{"formula": "IrNi3Si4", "sg": "No. 6", "case": "ε_biax = +1.5% in the (010) plane", "xc": "rSCAN", "density of electronic states g(E) within roughly 0.2 eV on either side of the Fermi level [states/eV per atom]": 0.255}
{"formula": "FeCoO2", "sg": "No. 123", "xc": "PBEsol", "remark": "not the ground state", "net magnetic moment μ [μB per atom]": 1.73}
{"formula": "Cu2CoAl", "sg": "No. 164", "case": "under uniaxial strain of +0.75% in the [0001] direction", "xc": "PBE", "length of lattice vector a [Å]": 2.626, "c-axis lattice parameter [Å]": 8.434, "mass per unit volume [g/cc]": 7.023, "mean nearest-neighbor separation [Å]": 2.586, "shortest bond length from Co to its first coordination sphere [Å]": 2.575, "maximum distance from Co to its first-shell neighbors [Å]": 2.626}
{"formula": "RhCo6Ni5", "sg": "P3m1", "case": "+1.6% uniaxial strain along [0001], other dimensions held", "xc": "MACE-MPA-0 (machine-learned potential)", "strain-induced change in total energy [meV/atom]": 3.217, "longitudinal stress in uniaxial tension (+) or compression (−) [GPa]": 5.571}